Calculations on H–N bond scission in NH* to give H* and N* on Si-terminated hexagonal MoSi2(10-11) with RPBE//rev-vdW-DF2 (remark: not checked against measurements) yield a reaction energy relative to isolated adsorbed species, without coadsorbate interactions of 0.58 eV.

With RPBE//r2SCAN+rVV10, we obtain for the etch step (*Si)SiCl3 + HF(g) + H2O(g) → *SiH + H2O(g) + SiCl3F(g) (HF breaking the last Si-Si back bond, with H2O as the proton's relay) on Si(111) with one H on each top Si atom (1.15 nm² cell) (remark: r2SCAN+rVV10 missed its lab check on barriers; a higher saddle may lie on the way; the saddle covers only a later part of the step) a reaction barrier with respect to the adsorbed reactant of 2.04 eV and an ETS − E_separated reactants of 1.80 eV.

Calculations on the reaction of MoOCl4 with Si2Cl6 to form MoO(SiCl3)Cl3 and SiCl4 in the gas phase with r2SCAN-D4//ωB97X-D3(BJ) (remark: not checked against measurements) yield an activation enthalpy ΔH‡ at 298 K for the singlet pathway from isolated reactants of 185.1 kJ/mol.

With r2SCAN-D4//ωB97X-D3(BJ), we obtain for the gas-phase dissociative ionization e⁻ + Ta(O)Me → TaMe + O⁺ + 2 e⁻ (remark: not checked against measurements) a 0 K thermochemical limit for the reaction of 22.08 eV.

Calculations on the gas-phase dissociative electron attachment e⁻ + Ta(NtBu)H → TaH + NtBu⁻ with PBE0-D3(BJ)//ωB97X-D3(BJ) (remark: not checked against measurements; a ground state's spin is unsure; lacks the spin-orbit correction) yield a 0 K thermochemical limit for the reaction of 6.03 eV.

Calculations on the gas-phase dissociative electron attachment e⁻ + c-C3F6O → C3F5O (SMILES FC(F)(F)[C]1OC1(F)F) + F⁻ (parent molecule: hexafluoropropylene oxide) with ωB97M-V//ωB97X-D3(BJ) (remark: not checked against measurements) yield a 0 K thermochemical limit for the reaction of 1.75 eV.

Calculations on gaseous ZnMe(NEtMe)⁻ (doublet, anion of: (ethylmethylamido)(methyl)zinc) with ωB97X-D3(BJ) (remark: the ion is at best metastable) yield a zero point energy (ZPE) of 3.887 eV.

Calculations on Sn in place of one Al atom in the top plane of the Al-terminated θ-CuAl2(001) surface with rev-vdW-DF2 yield a vertical position of Sn above the clean surface's outermost atoms of 0.71 Å, a displacement Δr of Sn from its nominal lattice site of 0.78 Å, a Sn–Cu NN distance of 2.76 Å, a Sn–Al NN distance of 2.94 Å, a Sn Bader charge of -0.04 e and a max. host atom displacement of 0.14 Å.

Calculations on the etch step (*O)3Si(OH) + HF(g) + MeOH(g) → (*O)3SiF + CH3OH(g) + H2O(g) (HF replacing OH, with MeOH as the proton's relay) on silanol-terminated alpha-cristobalite SiO2 (101) surface, 4.9 OH nm⁻², all single silanols (1.63 nm² cell) with transition-state theory on ωB97M-V//r2SCAN+rVV10 (remark: r2SCAN+rVV10 missed its lab check on barriers; the products lie above the transition state) yield a log10 k_ads→TS (s⁻¹) at 25 °C, adsorbed state as reactant of -4.3, a log10 k_ads→TS (s⁻¹) at 250 °C, adsorbed state as reactant of 2.6 and a log10 k_ads→TS (s⁻¹) at 600 °C, adsorbed state as reactant of 6.1.

With ωB97M-V/SMD//B3LYP-D4 with no outer waters, we obtain for [TaO(H3SiO4)(OH)3(H2O)]⁻(aq) (distorted octahedral, singlet, ligand bound by 1 O, protonated at O ×3; ligand, in any protonation state: silicate) a Ta-O(ligand) bond order (Wiberg) of 0.63, a Ta–O(oxo) WBI of 1.64, a lowest Ta–OH Wiberg bond index of 0.59, a WBI_max(Ta–OH) of 0.77 and a Wiberg bond order between Ta and coordinated water of 0.17.

With r2SCAN+rVV10//rev-vdW-DF2, we obtain for Mo(OH) adsorbed on Mo(321) (remark: the same calculation in rev-vdW-DF2 missed its lab check; some starts fell apart, so it may be short-lived) a formation energy w.r.t. Mo(s) + H2O(g) + H2(g) of -1.21 eV.

With hybrid DFT (HSE06), we obtain for Pt substituting for Al (PtAl) in α-alumina a ZPL (e⁻ capture at q = +1) of 4.06 eV, a relaxation energy for electron capture in charge state +1 of 1.63 eV, a mean phonon energy ħω for electron capture at q = +1 of 83 meV, a lower limit on the Huang–Rhys factor for electron capture by a center of charge +1 of 19.6, a classical barrier for nonradiative electron capture in the +1 charge state of 0.91 eV and a luminescence band maximum for radiative capture of an electron by the defect with charge +1 of 2.43 eV.

Calculations on the reaction Ru(chd)(CO)3 → Ru(chd)(CO)2* + CO (Ru(chd)(CO)3 = tricarbonyl(1,3-cyclohexadiene)ruthenium) on amorphous MoO3 with 4.1 OH per nm² (a model of molybdenum's native oxide) (1.46 nm² cell, gas at 10 Pa) with transition-state theory on optB88-vdW//r2SCAN+rVV10 (remark: r2SCAN+rVV10 missed its lab check on sticking probabilities; an electron probably moves on adsorption; from a constrained structure, not a true saddle; one patch of a glass that a learned potential made; with estimated vibrations) yield a log10 of the site-normalised net rate (s⁻¹) at 150 °C, parallel reactions not considered of 1.1, a log10 of the site-normalised net rate (s⁻¹) at 250 °C, parallel reactions not considered of 0.6, a log10 of the site-normalised net rate (s⁻¹) at 350 °C, parallel reactions not considered of 0.3 and a log10 of the site-normalised net rate (s⁻¹) at 450 °C, parallel reactions not considered of 0.0.

With DFT (LDA), we obtain for polar orthorhombic (Pca21) HfO2 with Y on 3.12% of the cation sites and Nb on 3.12% of the cation sites (stress-free, one quasi-random Hf30YNbO64 cell, uniform polarization reversal with the polar and spacer layers swapping roles) (remark: not checked against measurements) an energy of the polarization-reversed state with respect to the starting state, for a fixed dopant arrangement of 0.2 meV per formula unit and a Ps = ΔP/2 along the c axis of 56.7 μC/cm2.

Calculations on the cell's unreacted Si-H bonds (4, held in place) around the step SiH4(g) → SiH3* + H* (at two bonded surface atoms (bare Si and bare C)) on H-terminated 4H-SiC(11-20) (apart from the reaction site) (1.1 nm² cell) with PBEsol Born charges (remark: not checked against measurements; rough, from few k-points) yield a total stretching-mode intensity IIR before the reaction step (surface-normal field) of 90 km/mol.

Calculations on Na substituting for Ca (NaCa) in fluorite calcium fluoride with DD-RSH-CAM (remark: a lower state may be missing; a further charge may be stable; this method missed its lab check) yield a highest stable charge state of 1 e and a q_min (lowest stable charge state) of -1 e.

Calculations on the reaction Ru(hfac)2* + Hhfac(g) → Ru(hfac)3* + 0.5 H2(g) at the added Ru atom (originally bonded to 3 Ru) on Ru(0001) with an adatom (1.57 nm² cell) with RPBE//r2SCAN+rVV10 (remark: not checked against measurements; crowded by its periodic images; its electronic state is in doubt) yield an energy change on ligand uptake of 0.48 eV.

Calculations on the H interstitial next to the H interstitial (H(i)–H(i)) in polar orthorhombic hafnium oxide in Pca21 (charge +1, spin 1/2, about C1 symmetry, nucleus: Hf with 7 O at 2.03 to 2.27 Å, 4.65 Å from the atom with the most spin) with DD-PBE0 on HSE06 geometries (remark: this charge is never the stable one; the electron may be partly the host's own) yield an atomic spin population (Voronoi partitioning) of 0.008 electrons.

With r2SCAN+rVV10, we obtain for centrosymmetric orthorhombic (Pbcn) HfO2 with Ti dopants on 6.25% of the metal sites (clamped to the polar phase's (111) plane at +1% biaxial strain, in its own lowest orientation, one quasi-random Hf30Ti2O64 cell) an average Bader charge per Ti atom of 2.37 e, an average Bader charge per Hf atom of 2.74 e and an average Bader charge per O atom of -1.36 e.

With r2SCAN-D4//ωB97X-D3(BJ), we obtain for gaseous TiCl2(NH3) (name: amminedichlorotitanium) (remark: not checked against measurements) a vertical ionization energy of 7.01 eV, an adiabatic ionisation potential (AIP) of 6.65 eV and an electron affinity (vertical) of 0.39 eV.

With PBEsol on r2SCAN geometries, we obtain for an extra K atom in organosilicate glass (SiCOH) with CH2 as a quarter of its bridges (charge +1, Fermi level at mid-gap, mean over cells' lowest sites) (remark: not checked against measurements; the glass is a bond-switching model) an insertion energy relative to bulk K of -1.42 eV and a solution energy relative to a free K atom of -2.35 eV.

Calculations on Pca2₁ HfO2 with Zr on 50% of cation sites, the dopants filling neighbouring cation planes one after another along b (stress-free, Hf16Zr16O64 cell) with DFT (r2SCAN) yield a tr(ε^S)/3 (static, relative) of 23.7, a static dielectric constant along the long a axis at fixed strain of 20.5, a strain-clamped static dielectric constant εbb of 25.8 and a static dielectric constant along the polar c axis at fixed strain of 24.7.

Calculations on the reaction Si-H + H2S → Si-SH + H2 of one molecule with one Si-H bond in non-crystalline SiCN hydrogenated to 39 at.% H (cell formula Si36N22C28H54) (at one 1.5 Å bond picked as typical, with the attacked Si bonded to 1 H, 1 N and 2 C, and the leaving H to 1 Si, in the product) with r2SCAN+rVV10 (remark: the glass is a bond-switching model) yield a Bader charge on the attacked Si atom of 2.76 e and a Bader charge of the sulfur from the molecule of -0.69 e.

With DFT (r2SCAN), we obtain for an In atom (neighbours O at 2.11, 2.11, 2.17, 2.19 and 2.34 Å; H at 2.38 Å; nearest metal Ga at 2.84 Å; 2.38 Å from the defect) at interstitial H (charge 0; as H on metal; nearest metals Zn at 1.8 Å, In at 2.4 Å, Zn at 2.6 Å, In at 2.7 Å and Zn at 2.8 Å) in amorphous InGaZnO4 of low density (5.24 g/cm³) (remark: a learned potential made the glass; the structure isn't a minimum in HSE06; this form is never the stable one in HSE06) an integrated s spin density within the atom's PAW sphere of -0.001 electrons, a spin-up minus spin-down p occupancy of the atom's PAW sphere of 0.003 electrons and a net spin of d character in the atom's projector augmented-wave sphere of 0.006 electrons.